DFT results

| crystal | symmetry | method | tuned percentage of short-range HF exchange [%] | spread of the Wannier function used for tuning [Å²] |
|---|---|---|---|---|
| Br2Na2OTl2 | #139 | an optimally tuned hybrid (PBE-based) | 20.6 | 1.19 |